Computed values

- LiTi2CO2 (space group #164): r2SCAN ΔE_f -2.3 eV atom⁻¹
- Al4SeS5 (space group #5): HSE06 ΔE_f -1.1 eV atom⁻¹
- Pt6HfO8 (space group #225): r2SCAN ΔE_f -1.0 eV atom⁻¹
- 3R-molybdenum disulphide (space group #160): HSE06+D3 ΔE_f -1.0 eV atom⁻¹ [expt.: MoS2 (P63/mmc): formation enthalpy -65.8 kcal/mol, or -0.951 eV/atom (298 K, crystalline, fluorine bomb calorimetry)]
- TiCrRe2 (space group Fm-3m): r2SCAN ΔE_f -0.2 eV atom⁻¹
- AlTa4S8 (space group #216): r²SCAN+rVV10 ΔE_f -1.2 eV atom⁻¹
- Cd4BeS5 (space group I-4): r2SCAN ΔE_f -0.9 eV atom⁻¹
- Y4InS3 (space group #221): r2SCAN ΔE_f -1.8 eV atom⁻¹
- MgTeSe (space group Pmn21): optB86b-vdW ΔE_f -0.7 eV atom⁻¹
- Ga3Rh5O12 (space group #15): r2SCAN ΔE_f -1.2 eV atom⁻¹
- Ti2O (space group P42/mnm): r2SCAN ΔE_f -1.9 eV atom⁻¹
- Pt2HgSb (space group Pbcm): r2SCAN ΔE_f -0.3 eV atom⁻¹
- PdPtBe4 (space group #31): r2SCAN ΔE_f -0.5 eV atom⁻¹
- Sc3Cu3Sb4 (space group #220): r2SCAN ΔE_f -0.6 eV atom⁻¹
- Ag2Mg2CdTe4 (space group #164): r²SCAN+rVV10 ΔE_f -0.5 eV atom⁻¹
- Sc2Si4O11 (space group #20): r2SCAN ΔE_f -3.3 eV atom⁻¹
- CsMnO2 (space group #122): r²SCAN+U ΔE_f -1.8 eV atom⁻¹
- NiOsTe4 (space group #14): r2SCAN ΔE_f -0.1 eV atom⁻¹
- cesium stannate (space group #12): r2SCAN ΔE_f -1.7 eV atom⁻¹
- Al2WO6 (space group #192): r²SCAN0 ΔE_f -2.7 eV atom⁻¹
- ScAsSe (space group #129): r2SCAN ΔE_f -1.4 eV atom⁻¹
- La2PbN (space group #129): LDA ΔE_f -1.1 eV atom⁻¹
- TaVW5Re (space group #160): r2SCAN ΔE_f -0.1 eV atom⁻¹
- La3Sc3Sb5Te (space group P3m1): r2SCAN ΔE_f -1.4 eV atom⁻¹
- KCuCrO4F (space group #33): r2SCAN ΔE_f -1.8 eV atom⁻¹
- Sr4Ta2O9 (space group #165): HSE06 ΔE_f -3.1 eV atom⁻¹
- Mo3Re2Tc3 (space group #155): r2SCAN ΔE_f 0.0 eV atom⁻¹
- Si13As9 (space group #10): r2SCAN ΔE_f -0.1 eV atom⁻¹
- lithium chromate(V) (space group #13): r²SCAN+U ΔE_f -2.1 eV atom⁻¹
- Rb2RuAs2 (space group #72): r2SCAN ΔE_f -0.4 eV atom⁻¹
- MgGa(CN2)2(OH) (space group #1): r²SCANh ΔE_f -0.6 eV atom⁻¹
- Ni2In2GaSnO8 (space group #8): r2SCAN ΔE_f -1.6 eV atom⁻¹